According to r2SCAN, the hcp Ru(0001) / CsCl-type OsAl(110) junction (listed from the bottom up, matched at 10:5 surface cells, strained by up to 2.4%, close-packed rows parallel) (remark: this method missed its lab check; an idealized interface) has a work of adhesion between lower ruthenium and upper OsAl of 4.92 J/m².